Calculated properties

Compound; Symmetry; Method; net magnetic moment μ [μB/atom]
Cr3Rh4; C2/m; r²SCAN; 0.29
manganese(II) carbodiimide; R-3m; r²SCAN; 0.00
Na2Ca3NpO6; C2/m; r²SCAN; 0.00
RbCuMn2Cl7; I-4m2; r²SCAN+U; 0.82
CuCdPu2O8; Cmmm; r²SCAN+U; 0.00
MnPt3Se8; R-3m; r²SCAN+rVV10; 0.00
LiMn4O8; P2_12_12_1; r²SCAN+U; 0.00
NiVTe2; Pmna; r²SCAN+rVV10; 0.00
YZrRu6B4; Pmmm; r²SCAN; 0.01
La6As5; C2/m; r²SCAN+rVV10; 0.09
FeCoIr2; P4/mmm; r²SCAN; 0.00
CuMn5Cl12; C2/m; r²SCAN+U+rVV10; 1.33